Calculated properties

SbIn3O6 (space group R3) was studied in SevenNet-0 (machine-learned potential), where its lowest Γ-point phonon frequency excluding acoustic modes (imaginary reported as negative) equals 108.2 cm-1.
Within DFT-PBEsol, TaVSe5 (space group Pm, No. 6) (in the TaNbSe5 lattice) is found to have a DOS within ~0.2 eV of E_F of 0.519 states/eV per atom, a spin polarization P close to the Fermi level of 50.68 % and a maximum local spin moment of 1.602 Bohr magnetons.